Simulation summary

[r2SCAN+rVV10] Li7MgBi (P3m1): volume = 19.4 Å³ per atom
[HSE06] lead(IV) sulfide (I4/mcm, tetragonal): formation energy = -0.32 eV per atom
[r2SCAN+rVV10] NiAs-type ScTe (P63/mmc): shear modulus = 39 GPa, Young's modulus = 98 GPa
[r2SCAN+rVV10] Mg19Cd5Te23 (Amm2, orthorhombic): formation energy = -0.87 eV per atom